Calculations on an O atom (bonded to 2 In and 1 Zn; 3.41 Å from the defect) at an O vacancy holding one H (charge -1; as H on metal; the missing O was bonded to 1 Ga and 2 Zn; nearest metals Zn at 1.4 Å, Ga at 1.8 Å, Zn at 2.0 Å, Zn at 3.4 Å and In at 3.6 Å) in a-In–Ga–Zn–O with cation ratio In:Ga:Zn = 1:1:4 with HSE06 on r2SCAN geometries (remark: such values missed their lab check; a learned potential made the glass; it may ionize in a larger cell; metals trap two of the electrons, and in HSE06 such forms are almost never as stable as charge +1) yield a quadrupole coupling C_Q of ¹⁷O of 6.30 MHz.